DFT results

r2SCAN+U and HSE06 run on rhombohedral Ba3FeO4 (R-3c, No. 167) finished: highest polar longitudinal optical phonon frequency = 644 cm^-1
r²SCAN run on Ca2HfSnO6 (P21/c), at 600 K finished: κ_L = 3.1 W/(m K), lattice thermal conductivity without isotope scattering = 3.1 W/(m K), κ_L at 100 nm grain size = 2.6 W/(m K), lattice thermal diffusivity α_L = 1.0 mm²/s, volumetric heat capacity at constant volume = 3.10 MJ/(m³ K), anharmonic phonon linewidth as a percentage of phonon frequency (weighted by heat capacity) = 4.7
r²SCAN run on rhombohedral Mg3InGaO6 (R3m, No. 160), 300 K finished: κ_L = 23 W/(m K), lattice thermal conductivity without isotope scattering = 23 W/(m K), κ_L at 100 nm grain size = 13 W/(m K), lattice thermal diffusivity α_L = 8.6 mm²/s, volumetric heat capacity at constant volume = 2.63 MJ/(m³ K), anharmonic phonon linewidth as a percentage of phonon frequency (weighted by heat capacity) = 1.0
r²SCAN run on trigonal Ba3ZnNb2O9 (P-3m1, No. 164) finished: rms vibrational amplitude of barium along a single axis at T = 0 K = 0.036 angstrom, rms vibrational amplitude of zinc along a single axis at T = 0 K = 0.043 angstrom, rms vibrational amplitude of niobium along a single axis at T = 0 K = 0.031 angstrom, rms vibrational amplitude of oxygen along a single axis at T = 0 K = 0.059 angstrom
HSE06 + SOC run on Sr3TiO5 (I4/mcm), holes finished: thermoelectric power at 600 K and a carrier density of 1e+18 cm⁻³ = 824 μV K⁻¹, thermoelectric power at 600 K and a carrier density of 1e+19 cm⁻³ = 626 μV K⁻¹, thermoelectric power at 600 K and a carrier density of 1e+20 cm⁻³ = 427 μV K⁻¹, thermoelectric power at 600 K and a carrier density of 1e+21 cm⁻³ = 230 μV K⁻¹
r²SCAN run on tetragonal AgAu2O4 (I4_1/a, No. 88), 600 K finished: lattice contribution to the thermal conductivity parallel to a = 7.0 W/(m K), κ_lat (b axis) = 7.0 W/(m K), c-axis lattice thermal conductivity = 7.2 W/(m K)
r2SCAN + SOC run on PbFCl-type CaHCl, p-type transport (remark: The holes are so heavy that they may hop rather than move in bands, which the calculation assumes) finished: thermoelectric power at 600 K and a carrier density of 1e+18 cm⁻³ = 789 μV K⁻¹, thermoelectric power at 600 K and a carrier density of 1e+19 cm⁻³ = 590 μV K⁻¹, thermoelectric power at 600 K and a carrier density of 1e+20 cm⁻³ = 392 μV K⁻¹, thermoelectric power at 600 K and a carrier density of 1e+21 cm⁻³ = 189 μV K⁻¹
r²SCAN run on monoclinic MgTi2O5 (C2/c, No. 15), 300 K finished: intragrain lattice thermal conductivity along a for a grain size of 100 nm = 4.9 W/(m K), lattice contribution to the thermal conductivity along b within one grain of size 100 nm = 4.8 W/(m K), κ_L ∥ c (within one 100 nm grain) = 6.4 W/(m K)